* CuAu-ordered AlGaN2 (P-4m2): LDA volume 10.6 Å³/atom
* HfVO4 (P-42_1m): MACE-MPA-0 (machine-learned potential) (remark: without LO-TO splitting) highest-frequency Γ mode without LO–TO splitting 757 cm-1
* Mn3Pt (P6_3/mmc), (0001) surface, 7.9 Å thick layer: PBEsol (remark: doubtful: it includes the strain energy of another functional's geometry) surface energy per unit area 2.87 J/m²
* InAlSb2 (P3m1), (11-20) surface, 4.5 Å thick layer: PBE EA 3.70 eV